First-principles data

Q: What does r2SCAN+U give for FeO<sub>6</sub>Sc<sub>3</sub> (space group C2, monoclinic)?
A: The volumetric mass density is 4.13 g/cc and the energy above the lowest-energy combination of other phases is 22 meV/atom.

Task: estimate the r²SCAN result for Au<sub>4</sub>O<sub>4</sub>Zr (space group R-3m, rhombohedral).
Answer: volumetric mass density 12.04 g/cc, energy above the lowest-energy combination of other phases 370 meV/atom and crystal binding energy relative to isolated atoms 4.35 eV per atom

Task: estimate the r²SCAN result for La2PNSe4 (space group P21/c).
Answer: volumetric mass density 5.05 g/cc, energy above the lowest-energy combination of other phases 141 meV/atom and crystal binding energy relative to isolated atoms 4.73 eV per atom

Task: estimate the r²SCAN result for Nb2PdSn2 (space group Pmna).
Answer: volumetric mass density 8.92 g/cc, energy above the lowest-energy combination of other phases 62 meV/atom, crystal binding energy relative to isolated atoms 4.96 eV per atom and N(E<sub>F</sub>) 0.62 per eV per atom

Q: What does r²SCAN give for GeO<sub>4</sub>Pd (space group Cmmm, orthorhombic)?
A: The volumetric mass density is 6.73 g/cc, the energy above the lowest-energy combination of other phases is 40 meV/atom, the crystal binding energy relative to isolated atoms is 4.29 eV per atom and the N(E<sub>F</sub>) is 0.05 per eV per atom.

Q: What does r2SCAN+U give for CoMnO<sub>5</sub>Y (space group P4/mmm, tetragonal)?
A: The volumetric mass density is 4.51 g/cc, the energy above the lowest-energy combination of other phases is 263 meV/atom and the N(E<sub>F</sub>) is 0.22 per eV per atom.

Task: estimate the rev-vdW-DF2 result for B<sub>6</sub>C<sub>2</sub>F<sub>12</sub> (space group R-3, rhombohedral).
Answer: volumetric mass density 2.08 g/cc and energy above the lowest-energy combination of other phases 38 meV/atom

Q: What does r²SCAN give for ScGa3O6 (space group R3)?
A: The volumetric mass density is 5.73 g/cc, the energy above the lowest-energy combination of other phases is 48 meV/atom and the crystal binding energy relative to isolated atoms is 5.44 eV per atom.

Q: What does r²SCAN give for HgNb<sub>2</sub>O<sub>6</sub> (space group Pbcn, orthorhombic)?
A: The volumetric mass density is 6.95 g/cc, the energy above the lowest-energy combination of other phases is 5 meV/atom and the crystal binding energy relative to isolated atoms is 5.72 eV per atom.

Q: What does r²SCAN give for Fe<sub>4</sub>Rh<sub>3</sub>Ru<sub>5</sub>Sn<sub>4</sub> (space group P-43m, cubic)?
A: The volumetric mass density is 10.54 g/cc, the crystal binding energy relative to isolated atoms is 5.20 eV per atom and the N(E<sub>F</sub>) is 0.198 per eV per atom.

Task: estimate the r2SCAN+rVV10 result for HgBeO2 (space group P1).
Answer: volumetric mass density 8.67 g/cc, energy above the lowest-energy combination of other phases 56 meV/atom and crystal binding energy relative to isolated atoms 4.26 eV per atom

Q: What does r²SCAN give for AuCs<sub>2</sub>Sn (space group I-4c2, tetragonal)?
A: The volumetric mass density is 5.63 g/cc, the energy above the lowest-energy combination of other phases is 42 meV/atom and the crystal binding energy relative to isolated atoms is 2.35 eV per atom.

Task: estimate the r2SCAN+rVV10 result for GeS<sub>5</sub>Sc<sub>2</sub> (space group Cmmm, orthorhombic).
Answer: volumetric mass density 3.09 g/cc, energy above the lowest-energy combination of other phases 23 meV/atom and crystal binding energy relative to isolated atoms 5.00 eV per atom

Q: What does r2SCAN+rVV10 give for NiO<sub>4</sub>Se<sub>2</sub>Ta<sub>2</sub> (space group Pm, monoclinic)?
A: The volumetric mass density is 8.12 g/cc, the energy above the lowest-energy combination of other phases is 59 meV/atom, the crystal binding energy relative to isolated atoms is 6.38 eV per atom and the N(E<sub>F</sub>) is 0.08 per eV per atom.

Q: What does r²SCAN give for Fe<sub>2</sub>Ge<sub>2</sub>Zr (space group I4/mmm, tetragonal)?
A: The volumetric mass density is 7.51 g/cc, the energy above the lowest-energy combination of other phases is 50 meV/atom, the crystal binding energy relative to isolated atoms is 4.91 eV per atom and the N(E<sub>F</sub>) is 0.27 per eV per atom.

Q: What does r2SCAN+U give for AuO<sub>6</sub>V<sub>3</sub> (space group P2/m, monoclinic)?
A: The volumetric mass density is 5.79 g/cc and the energy above the lowest-energy combination of other phases is 130 meV/atom.

Task: estimate the r²SCAN result for Li<sub>6</sub>SiTi (space group P4/mmm, tetragonal).
Answer: volumetric mass density 1.16 g/cc, energy above the lowest-energy combination of other phases 235 meV/atom, crystal binding energy relative to isolated atoms 2.34 eV per atom and N(E<sub>F</sub>) 0.28 per eV per atom

Task: estimate the r2SCAN+rVV10 result for Mg<sub>3</sub>O<sub>5</sub>Se (space group P-1, triclinic).
Answer: volumetric mass density 3.86 g/cc, energy above the lowest-energy combination of other phases 108 meV/atom and crystal binding energy relative to isolated atoms 4.74 eV per atom

Q: What does r²SCAN give for AlHfO<sub>6</sub>V (space group P312, trigonal)?
A: The volumetric mass density is 6.43 g/cc, the energy above the lowest-energy combination of other phases is 244 meV/atom and the crystal binding energy relative to isolated atoms is 6.45 eV per atom.

Q: What does r2SCAN+rVV10 give for Al<sub>3</sub>S<sub>6</sub>Y (space group Pa-3, cubic)?
A: The volumetric mass density is 2.67 g/cc, the energy above the lowest-energy combination of other phases is 59 meV/atom and the crystal binding energy relative to isolated atoms is 4.91 eV per atom.

Q: What does r²SCAN give for Ca4Ru3SbO14 (space group R-3m)?
A: The volumetric mass density is 5.00 g/cc, the energy above the lowest-energy combination of other phases is 25 meV/atom and the crystal binding energy relative to isolated atoms is 5.21 eV per atom.

Q: What does r²SCAN give for Li4Ca7LaNi4N8 (space group P-4)?
A: The volumetric mass density is 3.58 g/cc, the energy above the lowest-energy combination of other phases is 32 meV/atom, the crystal binding energy relative to isolated atoms is 4.19 eV per atom and the N(E<sub>F</sub>) is 0.38 per eV per atom.

Q: What does r2SCAN+U give for Mg2Mn2VO5 (space group Immm)?
A: The volumetric mass density is 4.74 g/cc.

Q: What does r²SCAN give for NiAs-type SV (without spin polarization)?
A: The volumetric mass density is 5.21 g/cc, the crystal binding energy relative to isolated atoms is 4.82 eV per atom and the N(E<sub>F</sub>) is 0.73 per eV per atom.
In experiments on SV (hexagonal, P63/mmc), the density is 4.89 g/cm³ (theoretical density).